DFT results

r²SCAN predicts that Hg2CdS3 (space group Cc) has a hole effective mass (harmonic mean over directions) of 0.126 mₑ.

r²SCAN predicts that RbTlTaSBr5 (space group Imm2) (remark: doubtful) has a hole effective mass (harmonic mean over directions) of 1.274 mₑ.

r2SCAN+rVV10 gives Bi2MnMgS4Cl2 (space group C2/m) (remark: not the ground state) a hole effective mass (harmonic mean over directions) of 0.882 mₑ and a maximum spin magnetic moment on a single atom of 4.472 Bohr magnetons.

HLE16 predicts that ordered BeZn0.25Cd0.75S0.5Te1.5 (space group Fmm2) has a hole effective mass (harmonic mean over directions) of 0.445 mₑ.